Calculated properties

When InO3Sb (space group Cm) is calculated with r²SCAN (remark: doubtful), the hole mass (harmonic mean over directions) is 1.929 m_e.
When AgCdPS4 (space group I-4) (on the lattice of NaCdPS4) is calculated with TASK (remark: doubtful), the hole mass (harmonic mean over directions) is 1.187 m_e.